First-principles data

CaMnIrP$_2$ (space group I-4m2, no. 119) / r2SCAN / absolute local spin moment on Mn including SOC: 3.22 Bohr magnetons
La3InAl (space group Cmcm) / r2SCAN / magnitude of the Al quadrupole coupling constant: 0.431 MHz / highest ν$_{NQR}$(Al): 0.126 MHz
Sr$_4$Bi$_2$N (space group Cmmm, no. 65) / r2SCAN+rVV10 / σ$_{abs}$/V for a small spherical nanoparticle in water at λ = 400–700 nm: 8.3 μm²/μm³ / σ$_{abs}$/V for a small spherical nanoparticle in water at λ = 700–1350 nm: 9.4 μm²/μm³
K$_3$CeBr$_6$ (space group P2$_1$/c, no. 14) / r2SCAN+U shifted to the HSE06 gap / long-wavelength index of refraction: 1.59 / high-frequency dielectric constant: 2.54 / index of refraction n for 589 nm light: 1.61 / long-wavelength Δn: 0.005 / optical anisotropy Δn (589 nm): 0.005 / ν$_d$: 51
TaFeGe (space group Pnma) / r2SCAN / main component V$_{zz}$ of the EFG tensor at Ge: 1.41 ×10²¹ V/m² / η$_Q$(Ge): 0.40 / magnitude of the Ge quadrupole coupling constant: 6.68 MHz / highest ν$_{NQR}$(Ge): 1.10 MHz
K3Tl(SO4)2 (space group P-3m1) / r2SCAN / mean atoms-in-molecules (AIM) charge on K: 0.89 e / mean atoms-in-molecules (AIM) charge on Tl: 0.84 e / mean atoms-in-molecules (AIM) charge on S: 4.04 e / mean atoms-in-molecules (AIM) charge on O: -1.45 e
Ca$_4$NpN$_4$ (space group C2/m, no. 12) / r2SCAN shifted to the HSE06 gap / theoretical absorption onset relative to the band gap: 0.12 eV / direct absorption onset at α = 10 μm⁻¹: 1.37 eV / direct optical absorption coefficient α at λ = 589 nm: 18 per μm / ideal PCE at 0.5 μm absorber thickness (direct transitions only): 28.9 %
C$_4$H$_4$BrN$_2$O$_3$Rb (space group P2$_1$/c, no. 14) / r2SCAN+rVV10 / main component V$_{zz}$ of the EFG tensor at Rb: -2.52 ×10²¹ V/m² / η$_Q$(Rb): 0.86 / magnitude of the Rb quadrupole coupling constant: 8.12 MHz / highest ν$_{NQR}$(Rb): 4.53 MHz / main component V$_{zz}$ of the EFG tensor at Br: 4.89 ×10²¹ V/m² / η$_Q$(Br): 0.66